First-principles data

With r2SCAN, we obtain for Ca3Cu2Zn9 (Immm) a first-neighbor distance r(Zn–Zn) of 2.50 Å, a shortest Cu–Zn distance of 2.52 Å and a shortest Ca–Zn distance of 2.99 Å. Calculations on RbNa2Cd2F7 (I4/mmm) with r2SCAN yield a hole effective mass mh* in the (001) plane of 0.74 m0. With r2SCAN, we obtain for Y2Ga3Al (Fmmm) a first-neighbor distance r(Ga–Ga) of 2.42 Å, a shortest Ga–Al distance of 2.43 Å, a shortest Y–Ga distance of 3.17 Å and a shortest Y–Al distance of 3.19 Å. With r2SCAN, we obtain for La3AgAl3Si2 (P-62m) a lightness (L*) of 81, an a* value of -2, a b* of 3 and a C* of 3. With r2SCAN, we obtain for Li2CeCu2S4 (C2/m) a shortest Cu–S distance of 2.28 Å, a shortest Li–S distance of 2.56 Å and a shortest Ce–S distance of 2.73 Å. With r2SCAN, we obtain for CaLa3In12 (P4/mmm) (remark: metallic, and in good metals electrons carry most of the heat) a Pugh's ratio B/G of 1.82, a longitudinal wave velocity of 3.53 km/s, a shear wave velocity of 1.99 km/s, an average acoustic velocity of 2.21 km/s, a characteristic Debye temperature Θ of 220 K and a minimum phonon thermal conductivity of 0.47 W m-1 K-1. With r2SCAN, we obtain for Ba2AgBiO6 (C2/m) a me* (10° from a*) of 0.81 m0, an electron m* (∥ b) of 1.6 m0 and an electron effective mass in a direction tilted 10 degrees from the c axis of 2.7 m0. With r²SCAN+rVV10, we obtain for Li3TaS4 (P-43m) a G of 7.0 GPa, a Young's modulus of 17.7 GPa, a Poisson's ratio of 0.26, a crystal density of 2.54 g cm⁻³, a hydrostatic bulk modulus of 12.3 GPa and an A^U of 3.4. With r²SCAN+U+rVV10, we obtain for SrAg2MnBr8 (P2/m) a volume magnetization μ0M of 0.10 T and a spin polarization P at the Fermi energy of 91 %. Calculations on LiMg2ScS4 (P2/m) with r2SCAN yield a formation energy per atom of -1.81 eV/atom. With r2SCAN, we obtain for indium mononitride (InN) (F-43m) an interband imaginary permittivity ε″ at 3 eV of 2.7 and an interband imaginary permittivity ε″ at 5 eV of 4.3. Calculations on Pr6CoBr10 (P-1) with r²SCAN+rVV10 yield a G of 10.0 GPa, a Young's modulus of 25.6 GPa, a Poisson's ratio of 0.27, a crystal density of 4.92 g cm⁻³, a hydrostatic bulk modulus of 18.0 GPa and an A^U of 2.7. With r2SCAN, we obtain for SrMgZnSn2 (I-4m2) a mean ε2 over 800–2500 nm (interband only, no Drude term) of 14. With r²SCAN+rVV10, we obtain for palladium(II) selenite (PdSeO3) (P2_1/m) an electron effective mass m* of 2.20 m0. With r2SCAN, we obtain for LaCoSi3 (Cmmm) a density of states at the Fermi level of 0.45 per eV per atom. With r2SCAN, we obtain for LiTiF5 (C2/c) a shortest Ti–F distance of 1.84 Å and a shortest Li–F distance of 1.86 Å. With r2SCAN, we obtain for La2Ir3Ge (R-3m) (remark: metallic, and in good metals electrons carry most of the heat) a Pugh's ratio B/G of 4.75, a longitudinal wave velocity of 3.87 km/s, a shear wave velocity of 1.57 km/s, an average acoustic velocity of 1.78 km/s, a characteristic Debye temperature Θ of 198 K and a minimum phonon thermal conductivity of 0.55 W m-1 K-1. With r²SCAN+U, we obtain for ZnPuF6·3H2O (P-1) a formation energy per atom of -2.20 eV/atom. With r2SCAN, we obtain for CeNi2Sn2 (I4/mmm) a spectral position of the reflectivity minimum of 560 nm and a R at the reflectance dip of 34 %. With r2SCAN, we obtain for AgAu3Zn8 (Fmmm) a real dielectric function ε1(633 nm) of -18 and an imaginary part of the dielectric function at 633 nm of 14. With r2SCAN, we obtain for CaNi2In9 (P6/mmm) a mean ε2 over 800–2500 nm (interband only, no Drude term) of 63. Calculations on Cs4K3NaF8 (R-3m) with r2SCAN yield an in-plane electron effective mass m*ab of 0.47 m0 and a conduction-band effective mass along c of 0.75 m0. With r2SCAN, we obtain for Ti2W5 (R-3m) a computed energy gap including spin-orbit interaction of 0.00 eV. Calculations on Sc5Ag4Al (P4/mmm) with r2SCAN (remark: metallic, and in good metals electrons carry most of the heat) yield a Pugh's ratio B/G of 2.41, a longitudinal wave velocity of 4.88 km/s, a shear wave velocity of 2.52 km/s, an average acoustic velocity of 2.82 km/s, a characteristic Debye temperature Θ of 310 K and a minimum phonon thermal conductivity of 0.75 W m-1 K-1.